Simulation summary

At the r2SCAN level, a nanosheet of WMo2S5Te (space group #8) (1 layer) (remark: doubtful: it includes the strain energy of another functional's geometry) shows an energy of formation of -0.81 eV/atom. At the PBEsol level, the (10-10) surface of Rb2PuCl6 (space group P-3m1) (18.8 Å film) shows a surface energy of 0.09 J/m2. According to optPBE-vdW, Ag substituting for Rh (next to 3 Ir and 9 Rh) in IrRh4 (space group R-3m) (1 in 28) has a density of states within about 0.4 eV of the Fermi level of 1.320 states/eV per atom. According to r²SCAN+SOC, Sc2HfGe2 (space group #127) (remark: doubtful: it includes the strain energy of another functional's geometry) has an energy of formation of -0.79 eV/atom. According to r²SCAN+rVV10, substitutional Hf on the Pd site in Pd2In3 (space group #164) (1 in 12) (remark: doubtful) has a substitution energy of 2.16 eV. At the PBEsol level, Ag4Cu (space group #47) shows a density of states within about 0.2 eV of the Fermi level of 0.252 states/eV per atom. At the PBEsol level, Ga6Al4As5P3Sb2 (space group #5) shows a volume of 23.1 Å³/atom. At the PBEsol level, La4Sn3PbO4 (space group #107) shows a highest zone-centre vibration of the computed cell of 508.2 cm⁻¹ and an energy of mixing from LaSnO and LaPbO in the P4/nmm structure of 1.677 meV/atom. According to PBEsol, neutral interstitial Cl in Cs2IrOCl5 (space group #63) (36-atom cell) has a net spin moment of the cell of 7 μB and a largest spin moment on one atom of 0.783 μB. At the PET-OMAD-S (machine-learned potential) level, a (11-20)-oriented Ta2CN surface (space group #187) (8.9 Å film) shows a surface energy of 2.90 J/m2. At the r²SCAN+D4 level, substitutional Cd on the In site (next to 2 As and 2 Sb) in In3Al3As4Sb2 (space group #3) (1 in 6) shows a computed widest gap near the Fermi level of 0.586 eV and a computed gap between filled and empty levels of 0.000 eV. In experiments on undoped HgSe (F-43m), the band gap is 0.0 eV (zero-gap material). At the evGW0@r²SCAN level, substitutional Pt on the Hg site in cinnabar-type HgSe (1 in 12) shows a computed widest gap near the Fermi level of 0.693 eV and a computed gap between filled and empty levels of 0.693 eV. At the PBEsol level, substitutional Zr on the Ti site in TiSi2 (space group #153) (1 in 9) shows a substitution energy of 0.34 eV. According to WC, Fe (space group Fm-3m) (remark: doubtful) has a density of states within about 0.4 eV of the Fermi level of 1.634 states/eV per atom. According to DD-RSH-CAM, substitutional Bi on the Ge site in Ga2Ge2O7 (space group #14) (1 in 8) (remark: doubtful) has a computed widest gap near the Fermi level of 3.283 eV. At the r2SCAN level, a (100)-oriented Cd5SSe4 surface (space group #82) (14.3 Å film) shows an electron affinity of 4.88 eV. At the HSE06 level, Cs4Na4Tl4Bi3Sb (space group #160) shows a computed band gap of 0.61 eV. At the r²SCANh level, a neutral In vacancy (site 2 of 2) in In2Ga5PAs6 (space group R3m) (42-atom cell) (remark: doubtful) shows a net spin moment of the cell of 1 μB. At the PBEsol level, Sc5AsSe5 (space group #12) shows an energy of formation of -1.71 eV/atom. At the LDA level, Cd3Ga (space group Cmcm) (remark: doubtful: it includes the strain energy of another functional's geometry) shows an energy of formation of 0.08 eV/atom. According to r2SCAN, a neutral Pd vacancy (site 2 of 7) in Pt5Pd7 (space group #8) (36-atom cell) has a mean outward shift of the defect site's first shell of neighbours of -0.056 Å and a largest shift of a host atom of 0.069 Å. According to SevenNet-0 (machine-learned potential), Fe4Cu2Al3Ga3 (space group #139) (remark: doubtful: it relaxed to a cell whose proportions differ from the given one's by over 8%) has a bulk modulus of 117 GPa. According to PET-MAD-S 1.6 (machine-learned potential), a neutral Se vacancy (site 1 of 2) in Zn8S4Se3Te (space group #25) (32-atom cell, from the pure elements) has a defect formation energy of 3.74 eV. At the HSE06 level, a neutral vanadium vacancy (next to 6 O) in MgV3O4F4 (space group #6) (24-atom cell) (remark: doubtful) shows a computed widest gap near the Fermi level of 1.348 eV.